Formula, Space group, Case, Method, Remark, Result, measured
Sc2SnGeO7, Cm, -, DFT (LDA), -, mean electronic relative permittivity 3.892; long-wavelength refractive index (mean over directions) 1.973, -
CdCN2, R-3m, -, r²SCAN+D3(BJ)-ATM, -, mean electronic relative permittivity 4.150; long-wavelength refractive index (mean over directions) 2.037; birefringence (extraordinary less ordinary index) 0.651, -
SbTaO4, Cmc21, -, r²SCAN+D3(BJ)-ATM, -, mean electronic relative permittivity 5.115; long-wavelength refractive index (mean over directions) 2.262, "SbTaO4 (stibiotantalite, Pna21): refractive index = 2.37 (at 589 nm, least principal value)"
Cd5OS4, I-4m2, -, DFT-PBEsol, doubtful, mean electronic relative permittivity 6.969; mean lattice thermal conductivity at 300 K 6.235 W/(m K); lattice thermal conductivity across the c axis at 300 K 7.100 W/(m K); mean lattice thermal conductivity at 300 K with a single isotope of each element 6.424 W/(m K); long-wavelength refractive index (mean over directions) 2.640, -
Sr4O2IBr3, Cm, -, r²SCAN+D3(BJ), -, mean electronic relative permittivity 3.313; long-wavelength refractive index (mean over directions) 1.820, -
Ba2In2O5, Ima2, -, DFT-PBEsol, doubtful, mean electronic relative permittivity 4.669; long-wavelength refractive index (mean over directions) 2.161, -
scheelite NbLuO4, I41/a, -, DFT-PBEsol, -, mean electronic relative permittivity 5.043; long-wavelength refractive index (mean over directions) 2.246; birefringence (extraordinary less ordinary index) -0.079, -
Zn4CdSSe4, R3m, -, DFT-PBEsol, doubtful, mean electronic relative permittivity 7.376; mean lattice thermal conductivity at 300 K 5.871 W/(m K); lattice thermal conductivity across the c axis at 300 K 6.647 W/(m K); mean lattice thermal conductivity at 300 K with a single isotope of each element 6.029 W/(m K); long-wavelength refractive index (mean over directions) 2.716, -
AgCuY2Se4, Cm, -, DFT (r2SCAN), -, mean electronic relative permittivity 7.563; long-wavelength refractive index (mean over directions) 2.750, -
BaCsSb, P4/nmm, -, DFT-PBEsol, doubtful, mean electronic relative permittivity 6.925; long-wavelength refractive index (mean over directions) 2.631, -
CdInGaSe2Te2, C2, at 2 GPa, DFT-PBEsol, doubtful, mean electronic relative permittivity 9.544; long-wavelength refractive index (mean over directions) 3.089, -
PbLi2GeS4, I-42m, +1.2% uniaxial strain parallel to [001], HLE16, -, mean electronic relative permittivity 5.568; long-wavelength refractive index (mean over directions) 2.360; birefringence (extraordinary less ordinary index) -0.009, -
Y4Te3S4, C2/m, -, r²SCAN+D3(BJ)-ATM, -, mean electronic relative permittivity 7.439; long-wavelength refractive index (mean over directions) 2.728, -
BAl2N3, Cc, +2% biaxial (100) strain at constant perpendicular cell length, r²SCAN+D4, -, mean electronic relative permittivity 4.543; long-wavelength refractive index (mean over directions) 2.131, -
AlF3, Pm-3m, -, AM05, -, mean electronic relative permittivity 1.903; long-wavelength refractive index (mean over directions) 1.379; birefringence (extraordinary less ordinary index) 0.000, AlF3 (R-3c): refractive index = 1.38 (at 589 nm)
CoCs2S2F, P-3m1, +0.75% uniaxial strain parallel to [0001], DFT-PBEsol, doubtful, mean electronic relative permittivity 9.425; long-wavelength refractive index (mean over directions) 3.070, -
Cd2As3P, C2, -, DFT-PBEsol, doubtful, mean electronic relative permittivity 14.63; mean lattice thermal conductivity at 300 K 3.273 W/(m K); mean lattice thermal conductivity at 300 K with a single isotope of each element 3.296 W/(m K); long-wavelength refractive index (mean over directions) 3.825, -
La2SeSPo, Cm, -, DFT-PBEsol, -, mean electronic relative permittivity 8.600; long-wavelength refractive index (mean over directions) 2.933, -
AlGaNAs, Cc, -, DFT-PBEsol, doubtful, mean electronic relative permittivity 9.927; long-wavelength refractive index (mean over directions) 3.151, -
Mg2Zn3Se4Te, Imm2, -, r²SCAN+D4, -, mean electronic relative permittivity 5.683; long-wavelength refractive index (mean over directions) 2.384, -
CuZn2AlS4, I-42m, -, DFT (r2SCAN), -, mean electronic relative permittivity 5.723; long-wavelength refractive index (mean over directions) 2.392; birefringence (extraordinary less ordinary index) -0.010, -
CsRbK2O4, C2, -, DFT (r2SCAN), -, mean electronic relative permittivity 2.667; long-wavelength refractive index (mean over directions) 1.633, -
KCaClBr2, Cmcm, -, DFT-PBEsol, -, mean electronic relative permittivity 3.038; long-wavelength refractive index (mean over directions) 1.743, -
KRbAg2O4, Amm2, -, DFT (LDA), -, mean electronic relative permittivity 4.039; long-wavelength refractive index (mean over directions) 2.010, -
Cd3BeS2Se2, R3m, "(10-10) biaxial strain, ε = +1%", DFT-PBEsol, doubtful, mean electronic relative permittivity 6.819; long-wavelength refractive index (mean over directions) 2.611, -
K4Fr2I4BrCl, Cm, -, DFT-PBEsol, -, mean electronic relative permittivity 2.893; long-wavelength refractive index (mean over directions) 1.701, -
ZnHgMg2Se4, P3m1, -, DFT-PBEsol, doubtful: two programs disagree under PBEsol, mean electronic relative permittivity 7.129; long-wavelength refractive index (mean over directions) 2.670, -
ZnCdMgO3, R3m, -, DFT-PBEsol, doubtful, mean electronic relative permittivity 5.171; long-wavelength refractive index (mean over directions) 2.274, -
TiZrCa2O6, C2/m, cell parameters taken from Sr2ZrTiO6, DFT (r2SCAN), -, mean electronic relative permittivity 4.885; long-wavelength refractive index (mean over directions) 2.210, -
Ca2NaRbAsSb, P4mm, -, DFT-PBEsol, doubtful, mean electronic relative permittivity 6.994; long-wavelength refractive index (mean over directions) 2.645, -
SnZnK2Te4, I-42m, -, DFT (r2SCAN), doubtful, mean electronic relative permittivity 6.947; long-wavelength refractive index (mean over directions) 2.636, -
wurtzite-derived Zn2PN3, -, -, r²SCAN+D3(BJ), -, mean electronic relative permittivity 5.022; long-wavelength refractive index (mean over directions) 2.241, -